ScGe3 [Cmcm] by DFT (PBEsol) => calculated band gap 0.00 eV
Co2Si [P-62m] by r2SCAN meta-GGA => bulk modulus 220 GPa
AlIr3Sc2 (0001) [P-3m1] by r2SCAN meta-GGA => work function 3.64 eV
Ti6ON2 [P-31m] by r2SCAN+rVV10 => volume 12.2 Å³ per atom
Sn2PdCs6 [R-3m] by r2SCAN meta-GGA => net moment 0.00 μB per atom
Sc4Ge3 [I-43d], (100) surface by r2SCAN meta-GGA (remark: on the second side of (100), with the saddle 0.53 eV below the gas) => barrier to splitting gaseous NH3 in r2SCAN 0.00 eV
Ga4Sc2Ba6O15 [Cc] by r2SCAN meta-GGA => density 5.79 g/cm³, energy above competing phases 84 meV/atom, cohesive energy 5.55 eV/atom
LaCa4Te5 [R-3m] by r2SCAN+rVV10 => energy of formation -1.89 eV per atom
Be8Cd8Ge16BiP31 (110) [P1] by r2SCAN meta-GGA (remark: may be polar) => surface energy 0.84 J/m²
AlMg2AgS4 (112) [I-42m] by r2SCAN+rVV10 => surface energy 0.88 J/m²
Li4MgAl [P3m1] by r2SCAN+rVV10 => net moment 0.00 μB per atom
Mg2B [P-3m1] by r2SCAN meta-GGA => volume 15.8 Å³ per atom
PbCs2O2 [P-1] by HSE06 hybrid DFT => calculated band gap 2.69 eV
antiperovskite InTi3N by r2SCAN meta-GGA => largest atomic moment 0.38 μB, magnetisation 0.00 T, size of the spin polarisation at Fermi level 0.00 %, lead of parallel spins over the best other order -14 meV per magnetic atom
ordered Mg0.75Zn0.25Te [P-43m], start: r²SCAN by G0W0@r2SCAN => least direct gap by G0W0 from r2SCAN 3.49 eV, excess of the least direct gap over the band gap by G0W0 from r2SCAN 0.00 eV
Bi2SnS4 [R-3m], Sb on Sn's site by a hydrogen-like model (on r2SCAN+rVV10's band mass) (remark: a hydrogen-like estimate) => defect's donor level by HSE06, below the conduction-band bottom 0.00 eV, defect's deepest level by HSE06, from the nearer band edge 0.00 eV
Ti5Te8 [C2/m] by r2SCAN meta-GGA => elongation of the equilibrium shape 1.51, flatness of the equilibrium shape 1.09, share of the equilibrium shape on its main form of face 72 %, mean surface energy of the equilibrium shape 0.311 J/m², formation energy of a 5 nm particle -0.780 eV per atom
CaGdAlO4 [I4mm] by r2SCAN meta-GGA => energy of formation -3.47 eV per atom
GaTa2N [P6_3/mmc], dilute limit of Zn doping by r2SCAN meta-GGA => heat of solution of Zn -0.01 eV, heat of solution of Zn at saturation 0.07 eV, change of volume by one atom of Zn -0.3 Å³
Ti4ZnGa3 [Fmmm] by RPBE (remark: −1.63 eV and −1.84 eV on other faces) => adsorption energy of OH by RPBE -0.999 eV
GeSi2S6 [I-42d] by r2SCAN+rVV10 => volume 22.2 Å³ per atom
Al5Zn12La2 [R-3m] by r2SCAN meta-GGA => bulk modulus 84 GPa
Pd9Ca2Ge3 [C2/c] by r2SCAN meta-GGA => bulk modulus 128 GPa
InAg2BSe4 [I-4] by HSE06 hybrid DFT => calculated least direct gap 1.64 eV